Calculated properties

Formula, Symmetry, Functional, Result
Ra4YbMn3O12, R-3m, DFT-HSE06, largest unsigned sphere-projected magnetic moment among manganese sites 2.58 μ_B; largest unsigned sphere-projected magnetic moment among ytterbium sites 0.99 μ_B; largest unsigned sphere-projected magnetic moment among oxygen sites 0.14 μ_B
Fe2VAl, P4/mmm, DFT-HSE06, largest unsigned sphere-projected magnetic moment among iron sites 1.26 μ_B
Mg₂FeTaO₆, "P2₁/m, no. 11", DFT-HSE06, largest unsigned sphere-projected magnetic moment among iron sites 4.06 μ_B
NaFeF4, P21/c, DFT-HSE06, largest unsigned sphere-projected magnetic moment among iron sites 4.06 μ_B; largest unsigned sphere-projected magnetic moment among fluorine sites 0.13 μ_B
CaInCr₂O₈, "I4̄m2, no. 119", DFT-HSE06, largest unsigned sphere-projected magnetic moment among chromium sites 0.77 μ_B
CsHgPd2F8, P-1, DFT-HSE06, largest unsigned sphere-projected magnetic moment among palladium sites 0.30 μ_B
CrUF6, C2/m, DFT-HSE06, largest unsigned sphere-projected magnetic moment among chromium sites 3.14 μ_B; largest unsigned sphere-projected magnetic moment among uranium sites 1.68 μ_B
Li₂YZrF₈, "I4̄, no. 82", DFT-HSE06, largest unsigned sphere-projected magnetic moment among zirconium sites 0.50 μ_B
CrO(OH), "Pmn2₁, no. 31", DFT-HSE06, largest unsigned sphere-projected magnetic moment among chromium sites 2.44 μ_B
Ra2Cu3O4Br2, I4/mmm, DFT-HSE06, largest unsigned sphere-projected magnetic moment among copper sites 0.72 μ_B
RaAgF₄, "I4/mcm, no. 140", DFT-HSE06, largest unsigned sphere-projected magnetic moment among silver sites 0.61 μ_B
CrF₅, "Pbcm, no. 57", DFT-HSE06, largest unsigned sphere-projected magnetic moment among chromium sites 0.84 μ_B
PbMnGe2Cl8, P-1, DFT-HSE06, largest unsigned sphere-projected magnetic moment among manganese sites 4.47 μ_B
CuC₁₀N₂H₆I₄Br₂, "P1̄, no. 2", DFT-HSE06, largest unsigned sphere-projected magnetic moment among copper sites 0.61 μ_B
MnFeBr₄, "C2/m, no. 12", DFT-HSE06, largest unsigned sphere-projected magnetic moment among manganese sites 4.56 μ_B; largest unsigned sphere-projected magnetic moment among iron sites 3.65 μ_B
ZnZr₂F₁₁, "C2/c, no. 15", DFT-HSE06, largest unsigned sphere-projected magnetic moment among fluorine sites 0.44 μ_B